DFT results

Compound  System  Method  Remark  Result
H/Si(111) at 1 ML coverage (one H atop each surface Si)  band of the antisymmetric deformation of CH3 bonded to N (the higher in wavenumber of 2 such; 3 modes per cell) at the reacting site after the step Si-H* + Hf(NEtMe)4 → Si-Hf(NEtMe)3* + HNEtMe, computational cell 1.2 nm² in area  r²SCAN+rVV10  not checked against measurements; this method's intensities are noisy on Si and Ge, and weak ones by twofold or more; the product may have lower forms  integrated IR absorption intensity per cell, polarised along the surface normal 15 km/mol
Q³ α-cristobalite SiO2(101) surface (4.9 SiOH nm⁻²)  band of the O-H stretch of OH bonded to Si (3 modes per cell) at the reacting site after the step Hf-O-H* + ZrCl4 → Hf-O-ZrCl3* + HCl (earlier: HfCl4 binds at O-H and loses Cl as HCl, then H2O replaces the grafted group's Cl with OH, releasing HCl (three times)), computational cell 1.6 nm² in area  PBEsol  not checked against measurements; the product may have lower forms; rough, from few k-points  in-plane IR intensity per cell (x + y) 850 km/mol